Calculated properties

| Formula | Symmetry | System | Functional | Remark | Result |
|---|---|---|---|---|---|
| Hg4 Mg2 S1 Se5 | Cm | +1.5% biaxial strain in (100), no Poisson relaxation | ωB97X | - | theoretical smallest direct gap 5.202 eV |
| Cd4RhCu | I422 | - | HSE06 hybrid DFT | doubtful | energy of formation -0.18 eV/atom |
| Pt2 W1 | I4/mmm | - | r2SCAN meta-GGA | - | density 20.51 g/cm³; mean distance to the nearest neighbour 2.736 Å; lattice constant a 3.356 Å; lattice constant c 8.250 Å; mean distance from the W site to its 10 nearest neighbours 2.743 Å |
| ordered Mg0.5Zn0.5S0.25Te0.75 | Pmm2 | [100] axis strained uniaxially by +2% | r2SCAN meta-GGA | - | longest distance from S to its first shell of neighbours 2.497 Å; mean transverse strain -0.576 % |
| B1 Rh1 | P6_3/mmc | - | HSE06 hybrid DFT | - | theoretical band gap 0.00 eV |
| ordered In0.4Al0.6As0.6P0.4 | Imm2 | at 4 GPa | HSE06 hybrid DFT | - | theoretical band gap 1.85 eV |
| Ba1 Ga1 Pd1 Zn1 | R3m | - | r²SCAN+SOC | - | theoretical band gap 0.00 eV |
| Be2 N3 P1 | Cmc2_1 | - | DFT-LDA | - | mean electron mass 0.60 m_e |
| ordered Hg0.5Zn0.5S0.25Se0.75 | R3m | - | r²SCAN+rVV10 | doubtful: the gap is so narrow that the bands may be crossed or inverted | theoretical smallest direct gap 0.068 eV |
| Cd2 Ge1 Se4 | I-4 | - | HSE06 hybrid DFT | - | theoretical smallest direct gap 1.927 eV |
| Al3 Cu4 Ir1 | P3m1 | - | MS2 | - | density of states within about 0.2 eV of the Fermi level 0.338 states/eV per atom |
| Ba5 Ga1 | P4/mmm | - | HSE06 hybrid DFT | - | volume 55.8 Å³/atom |
| ordered In0.6Ga0.2Al0.2P | Cm | - | DFT (PBEsol) | - | volume 23.2 Å³/atom |
| Au1 Ca1 Ga1 In1 | C2/m | - | DFT (PBEsol) | - | volume 21.1 Å³/atom |
| In1 La1 Zn4 | Cmmm | - | SOGGA | - | density of states within about 0.2 eV of the Fermi level 0.324 states/eV per atom |
| ordered Hf0.75Ti0.25O2 | I-42m | - | PET-OMAD-S (machine-learned potential) | - | volume 10.7 Å³/atom |